Computed values

1. CdNiF4 in No. 65: DFT-HSE06 cell length a 6.964 angstrom, unit cell dimension b 7.018 angstrom, unit-cell parameter c 3.270 angstrom, volumetric mass density 5.136 g/cm³, average nearest-neighbour interatomic distance 2.051 angstrom, shortest nearest-neighbor distance 1.988 angstrom
2. As2O3, neutral O vacancy (site 2 of 3) in a sheet, 20-atom cell: DFT-HSE06 theoretical largest gap near E_F 3.688 eV, theoretical occupied-unoccupied gap 3.688 eV
3. ZrAuZn2 in No. 216: PET-OMat-S (machine-learned potential) (remark: without LO-TO splitting) highest-frequency Γ mode without LO–TO splitting 178 1/cm
4. Ni13Cu3 in No. 38, substitutional Li on the Ni site (site 2 of 7), substituted fraction x = 1/26: DFT-r2SCAN cell length a 6.974 angstrom, unit cell dimension b 6.990 angstrom, unit-cell parameter c 7.008 angstrom, mean dopant-site bond length (CN = 12) 2.481 angstrom, relative change in volume per atom 0.072 %
5. ScCuS2 in No. 156: DFT-HSE06 incompressibility 83 GPa
6. (010) Sr2ZnNBi surface in No. 11, 6.3 Å thick film: DFT-r2SCAN surface formation energy 0.79 J/m2
7. (010) IrSiTe surface in No. 14, 6.3 Å thick film: DFT-r2SCAN ionization potential 4.92 eV
8. ZrTa6W in No. 200: SCAN+rVV10 DOS near E_F (about ±0.4 eV) 1.040 states/eV per atom
9. CuAg3Zn2Si2S8 in No. 5: PET-MAD-S 1.6+D3(BJ) (machine-learned potential) enthalpy of formation -0.69 eV/atom
10. YSc2InN4 in No. 12, neutral N vacancy defect (next to 1 In, 4 Sc and 1 Y), vs. pure elements, 32 atoms/cell: DFT-r2SCAN defect formation enthalpy ΔH_f 3.31 eV
11. chalcopyrite CuAlSe2, substitutional B on the Cu site, substituted fraction x = 1/8: DFT-PBEsol ΔE_sub 3.89 eV
12. Ba4S3O in P-43m: DFT-HSE06 enthalpy of formation -2.14 eV/atom